First-principles data

palladium selenite (P2<sub>1</sub>/m, no. 11); vdW-DF-cx; net magnetic moment: 0.0 μB per atom